First-principles data

According to r2SCAN, rhombohedral ScAl<sub>3</sub>N<sub>4</sub> in R3m has a volumetric mass density of 3.316 g cm⁻³, an average nearest-neighbor distance ⟨d<sub>NN</sub>⟩ of 1.913 Å, a lattice constant a of 3.166 Å, a c lattice constant of 31.48 Å and an average Sc-site bond length (4 nearest neighbors) of 2.046 Å. According to r2SCAN, tetragonal SrAu<sub>2</sub>MgSn in I-4m2 has a volumetric mass density of 8.588 g cm⁻³, an average nearest-neighbor distance ⟨d<sub>NN</sub>⟩ of 2.899 Å, a lattice constant a of 4.464 Å, a c lattice constant of 12.12 Å and an average Mg-site bond length (4 nearest neighbors) of 2.780 Å. At the r2SCAN level, Zr6AlSn in P4/mmm shows a volumetric mass density of 6.657 g cm⁻³, an average nearest-neighbor distance ⟨d<sub>NN</sub>⟩ of 3.086 Å, a lattice constant a of 4.377 Å, a c lattice constant of 9.023 Å and an average Zr-site bond length (12 nearest neighbors) of 3.127 Å. According to r²SCAN+rVV10, rhombohedral VZrSnSe<sub>6</sub> in R3 has a volumetric mass density of 5.574 g cm⁻³, an average nearest-neighbor distance ⟨d<sub>NN</sub>⟩ of 2.544 Å, a lattice constant a of 6.487 Å, a c lattice constant of 18.02 Å and an average V-site bond length (6 nearest neighbors) of 2.521 Å. According to r2SCAN, orthorhombic Ag<sub>4</sub>Al in Immm has a volumetric mass density of 9.058 g cm⁻³, an average nearest-neighbor distance ⟨d<sub>NN</sub>⟩ of 2.835 Å, a lattice constant a of 2.912 Å, a unit-cell parameter b of 3.949 Å, a c lattice constant of 14.62 Å and an average Ag-site bond length (12 nearest neighbors) of 2.883 Å. At the PBEsol level, tetragonal Ga<sub>2</sub>NSb in P-4m2 shows a volumetric mass density of 6.105 g cm⁻³, an average nearest-neighbor distance ⟨d<sub>NN</sub>⟩ of 2.247 Å, a lattice constant a of 3.705 Å, a c lattice constant of 10.90 Å and an average Sb-site bond length (4 nearest neighbors) of 2.593 Å. According to r2SCAN, monoclinic Li<sub>2</sub>InYSe<sub>4</sub> in P2/m has a volumetric mass density of 4.929 g cm⁻³, an average nearest-neighbor distance ⟨d<sub>NN</sub>⟩ of 2.793 Å, a lattice constant a of 6.905 Å, a unit-cell parameter b of 3.995 Å, a c lattice constant of 6.908 Å and a conventional unit-cell parameter β of 109.4 deg. At the r2SCAN level, PdAl5 in I4/mcm shows a volumetric mass density of 3.974 g cm⁻³, an average nearest-neighbor distance ⟨d<sub>NN</sub>⟩ of 2.601 Å, a lattice constant a of 6.359 Å, a c lattice constant of 9.975 Å and an average Pd-site bond length (10 nearest neighbors) of 2.622 Å. At the r2SCAN level, tetragonal Cd<sub>2</sub>Zn<sub>3</sub>S<sub>4</sub>Se in I-4m2 shows a volumetric mass density of 4.671 g cm⁻³, an average nearest-neighbor distance ⟨d<sub>NN</sub>⟩ of 2.417 Å, a lattice constant a of 3.958 Å, a c lattice constant of 28.52 Å and an average Cd-site bond length (4 nearest neighbors) of 2.572 Å. According to r²SCAN+D3(BJ), SnZrS2Te2 in Cm has a volumetric mass density of 5.195 g cm⁻³, an average nearest-neighbor distance ⟨d<sub>NN</sub>⟩ of 2.660 Å, a lattice constant a of 14.28 Å, a unit-cell parameter b of 3.794 Å, a c lattice constant of 6.849 Å and a conventional unit-cell parameter β of 114.2 deg. At the r2SCAN level, cubic Pd<sub>3</sub>InC in Pm-3m shows a volumetric mass density of 10.19 g cm⁻³, an average nearest-neighbor distance ⟨d<sub>NN</sub>⟩ of 2.260 Å, a lattice constant a of 4.173 Å and an average Pd-site bond length (2 nearest neighbors) of 2.087 Å. At the r2SCAN level, Ba2Zn2PSbF2 in P4mm shows a volumetric mass density of 5.553 g cm⁻³, an average nearest-neighbor distance ⟨d<sub>NN</sub>⟩ of 2.610 Å, a lattice constant a of 4.284 Å, a c lattice constant of 9.712 Å and an average P-site bond length (4 nearest neighbors) of 2.547 Å. According to r2SCAN, YRh2Zn3 in P6/mmm has a volumetric mass density of 8.237 g cm⁻³, an average nearest-neighbor distance ⟨d<sub>NN</sub>⟩ of 2.645 Å, a lattice constant a of 5.250 Å, a c lattice constant of 4.145 Å and an average Rh-site bond length (6 nearest neighbors) of 2.568 Å. According to r2SCAN, tetragonal ZrAg<sub>2</sub>Ga in I4/mmm has a volumetric mass density of 8.656 g cm⁻³, an average nearest-neighbor distance ⟨d<sub>NN</sub>⟩ of 2.931 Å, a lattice constant a of 4.207 Å, a c lattice constant of 8.164 Å and an average Ag-site bond length (12 nearest neighbors) of 2.946 Å. According to r2SCAN, rhombohedral SrCaBiBr in R3m has a volumetric mass density of 4.856 g cm⁻³, an average nearest-neighbor distance ⟨d<sub>NN</sub>⟩ of 3.227 Å, a lattice constant a of 4.752 Å, a c lattice constant of 21.85 Å and an average Bi-site bond length (6 nearest neighbors) of 3.206 Å. According to HSE06, Hg2Zn2Se3Te in C2 has a volumetric mass density of 6.772 g cm⁻³, an average nearest-neighbor distance ⟨d<sub>NN</sub>⟩ of 2.548 Å, a lattice constant a of 13.39 Å, a unit-cell parameter b of 6.051 Å, a c lattice constant of 6.061 Å and a conventional unit-cell parameter β of 116.4 deg.